DFT results

HSE06 on r²SCAN geometries gives a Zn atom (bonded to 5 O; to 4 O without the defect; 2.74 Å from the defect) at interstitial H (charge -1; as a hydroxyl; nearest metals Ga at 2.5 Å, Zn at 2.7 Å, In at 3.0 Å, In at 3.2 Å and Zn at 3.6 Å) in InGaZnO4 in the amorphous state (remark: such values missed their lab check; a learned potential made the glass; metals trap two of the electrons, and in HSE06 such forms are almost never as stable as charge +1; includes a lasting rearrangement of the glass) a quadrupole coupling C_Q of ⁶⁷Zn of 20.1 MHz.